Calculated properties

At the DFT (PBE) level, Sc2BNH [R-3m, rhombohedral] shows an energy of formation of -1.20 eV/atom.
At the r2SCAN meta-GGA level, Na3In(PO4)2 [P21/c, monoclinic] shows an energy of formation of -2.38 eV/atom.